DFT results

Task: estimate the LAK with a full core hole on r2SCAN geometries result for an O atom (of a hydroxyl; neighbours Ga at 1.89 Å (which has 4 O), In at 2.35 Å (6 O), Zn at 2.38 Å (5 O); H at 0.970 Å; 0.97 Å from the defect) at interstitial H (charge +1; as a hydroxyl; nearest metals Ga at 2.4 Å, In at 2.7 Å, Ga at 3.0 Å, Zn at 3.1 Å and Ga at 3.4 Å) in a-InGaZnO (In:Ga:Zn = 1:4:1) (remark: such values missed their lab check; a learned potential made the glass).
Answer: ΔE_onset (O K-edge XAS, relative to the same atom without the defect) 2.17 eV and O K-edge absorption centroid shift relative to the same atom without the defect 0.87 eV

Task: estimate the LAK with a full core hole on r2SCAN geometries result for an O atom (neighbours Zn at 2.03 Å (which has 4 O), Zn at 2.08 Å (4 O), In at 2.09 Å (5 O), In at 2.17 Å (5 O); 3.36 Å from the defect) at an O vacancy (charge +2; the missing O was bonded to 3 In; nearest metals In at 2.0 Å, In at 2.3 Å, Zn at 3.3 Å, In at 3.3 Å and In at 3.6 Å) in amorphous In-Zn oxide (In:Zn = 2:1) (remark: such values missed their lab check; a learned potential made the glass; the structure isn't a minimum in HSE06; includes a lasting rearrangement of the glass).
Answer: ΔE_onset (O K-edge XAS, relative to the same atom without the defect) -0.29 eV and O K-edge absorption centroid shift relative to the same atom without the defect 0.41 eV

Q: What does r2SCAN with a full core hole give for an O atom (of a hydroxyl; neighbours In at 2.19 Å (which has 5 O), In at 2.21 Å (6 O); H at 0.972 Å; 0.97 Å from the defect) at interstitial H (charge +1; as a hydroxyl; nearest metals In at 2.4 Å, In at 2.6 Å, Ga at 2.8 Å, In at 2.8 Å and In at 3.0 Å) in amorphous In-Ga oxide (In:Ga = 3:1) (remark: such values missed their lab check; a learned potential made the glass; includes a lasting rearrangement of the glass)?
A: The ΔE_onset (O K-edge XAS, relative to the same atom without the defect) is 2.10 eV and the O K-edge absorption centroid shift relative to the same atom without the defect is 0.75 eV.

Q: What does r2SCAN with half a core hole give for an O atom (neighbours Ga at 1.88 Å (which has 5 O), In at 2.16 Å (5 O), In at 2.20 Å (5 O), Ga at 2.20 Å (5 O); 1.39 Å from the defect) at an O vacancy (charge 0; the missing O was bonded to 2 In and 2 Ga; nearest metals In at 1.8 Å, Ga at 2.1 Å, Ga at 2.1 Å, In at 2.6 Å and Ga at 3.3 Å) in amorphous In-Ga oxide (In:Ga = 1:2) (remark: such values missed their lab check; a learned potential made the glass)?
A: The ΔE_onset (O K-edge XAS, relative to the same atom without the defect) is 0.63 eV and the O K-edge absorption centroid shift relative to the same atom without the defect is -0.35 eV.

Task: estimate the r2SCAN with half a core hole result for an O atom (neighbours Ga at 1.95 Å (which has 4 O), Zn at 2.05 Å (4 O), Ga at 2.14 Å (3 O), Ga at 2.19 Å (5 O); 2.92 Å from the defect) at an O vacancy (charge 0; the missing O was bonded to 2 Ga and 1 Zn; nearest metals Ga at 1.5 Å, Ga at 1.8 Å, Ga at 3.2 Å, Zn at 3.3 Å and Zn at 3.4 Å) in a-InGaZnO (In:Ga:Zn = 1:1:2) (remark: such values missed their lab check; a learned potential made the glass; includes a lasting rearrangement of the glass).
Answer: ΔE_onset (O K-edge XAS, relative to the same atom without the defect) -0.18 eV and O K-edge absorption centroid shift relative to the same atom without the defect -0.41 eV

Task: estimate the r2SCAN with a full core hole result for an O atom (neighbours Zn at 1.91 Å (which has 4 O), In at 2.07 Å (4 O), In at 2.20 Å (5 O); 2.87 Å from the defect) at an O vacancy (charge 0; the missing O was bonded to 3 In; nearest metals In at 1.8 Å, In at 1.9 Å, In at 2.3 Å, Ga at 3.2 Å and Zn at 3.6 Å) in InGaZnO4 (amorphous, low density, 4.75 g/cm³) (remark: such values missed their lab check; a learned potential made the glass).
Answer: ΔE_onset (O K-edge XAS, relative to the same atom without the defect) -0.66 eV and O K-edge absorption centroid shift relative to the same atom without the defect 0.01 eV

Task: estimate the r2SCAN with half a core hole result for an O atom (of a hydroxyl; neighbours Ga at 1.96 Å (which has 5 O), Ga at 2.09 Å (5 O), In at 2.19 Å (6 O); H at 0.989 Å; 0.99 Å from the defect) at interstitial H (charge +1; as a hydroxyl; nearest metals Ga at 2.6 Å, Ga at 2.6 Å, In at 2.7 Å, Zn at 2.8 Å and Ga at 2.8 Å) in amorphous In-Ga-Zn oxide (In:Ga:Zn = 2:3:1) (remark: such values missed their lab check; a learned potential made the glass; includes a lasting rearrangement of the glass).
Answer: ΔE_onset (O K-edge XAS, relative to the same atom without the defect) 2.11 eV and O K-edge absorption centroid shift relative to the same atom without the defect 1.68 eV

Task: estimate the r2SCAN with half a core hole result for an O atom (neighbours Ga at 1.83 Å (which has 4 O), Zn at 1.94 Å (4 O), In at 2.35 Å (6 O), In at 2.50 Å (6 O); 2.53 Å from the defect) at an O vacancy (charge +2; the missing O was bonded to 2 In and 1 Ga; nearest metals Ga at 2.3 Å, In at 2.5 Å, In at 2.6 Å, Zn at 2.9 Å and In at 3.1 Å) in a-InGaZnO (In:Ga:Zn = 3:2:1) (remark: such values missed their lab check; a learned potential made the glass).
Answer: ΔE_onset (O K-edge XAS, relative to the same atom without the defect) 0.04 eV and O K-edge absorption centroid shift relative to the same atom without the defect -0.25 eV

Task: estimate the LAK with a full core hole on r2SCAN geometries result for an O atom (of a hydroxyl; neighbours Ga at 1.91 Å (which has 5 O), Zn at 1.94 Å (4 O); H at 0.975 Å; 0.97 Å from the defect) at interstitial H (charge +1; as a hydroxyl; nearest metals Zn at 2.3 Å, Ga at 2.4 Å, Ga at 2.9 Å, Zn at 3.0 Å and Ga at 3.1 Å) in a-GaZnO (Ga:Zn = 2:1) (remark: such values missed their lab check; a learned potential made the glass; includes a lasting rearrangement of the glass).
Answer: ΔE_onset (O K-edge XAS, relative to the same atom without the defect) 1.92 eV and O K-edge absorption centroid shift relative to the same atom without the defect 0.79 eV

Q: What does LAK with a full core hole on r2SCAN geometries give for an O atom (neighbours Ga at 1.82 Å (which has 4 O), Zn at 1.89 Å (3 O), Ga at 1.91 Å (4 O); 2.81 Å from the defect) at an O vacancy (charge 0; the missing O was bonded to 2 Ga and 1 Zn; nearest metals Zn at 1.4 Å, Ga at 1.7 Å, Ga at 3.0 Å, Ga at 3.1 Å and Ga at 3.4 Å) in a-GaZnO (Ga:Zn = 1:1) (remark: such values missed their lab check; a learned potential made the glass)?
A: The ΔE_onset (O K-edge XAS, relative to the same atom without the defect) is -0.15 eV and the O K-edge absorption centroid shift relative to the same atom without the defect is 0.07 eV.